Calculated properties

crystal & space group & case & functional & remark & result & measured \\
\hline
In$_3$CuPd$_2$La$_3$ & No. 157 & neutral Pd$_{\mathrm{In}}$, 27-atom cell & OFR2 & - & density of states within about 0.4 eV of the Fermi level 0.618 states/eV per atom & - \\
Pd2B & Pnnm & Ni substituting for Pd, 25% Ni & HSE06 & - & density of states within about 0.4 eV of the Fermi level 0.216 states/eV per atom & - \\
YRh2PdGa4 & R-3m & (11-20) surface, 4.2 Å film & r2SCAN & - & mean distance to the nearest neighbour 2.532 Å; distance between the film's outermost nuclei 2.770 Å; shortest distance between two atoms 2.458 Å & - \\
CuYGdO$_4$ & No. 63 & - & MACE-MPA-0 (machine-learned potential) & doubtful: the cell and its end members may not have kept one structure & energy of mixing from Gd2CuO4 and Y2CuO4 in the I4/mmm structure -1.029 meV/atom & - \\
AgY$_4$ & No. 87 & neutral Y$_{\mathrm{i}}$, 25-atom cell & r2SCAN+SOC & - & density of states within about 0.4 eV of the Fermi level 1.244 states/eV per atom & - \\
AlCo$_2$Si & No. 123 & (110) surface, 15.2 Å film & SCAN+rVV10 & doubtful: it includes the strain energy of another functional's geometry & surface energy 2.42 J/m² & - \\
Hf$_2$MgC & No. 160 & (11$\bar{2}$0) surface, 6.5 Å film & PET-MAD-S 1.6 (machine-learned potential) & - & surface energy 2.13 J/m² & - \\
cadmium oxide & No. 194 & (10$\bar{1}$0) surface, 10.0 Å film & PBEsol & - & surface energy 0.80 J/m² & CdO (Fm-3m): mean surface energy 0.5 J/m² (rough surface enthalpy from heat of dissolution of powder, heat of solution calorimetry) \\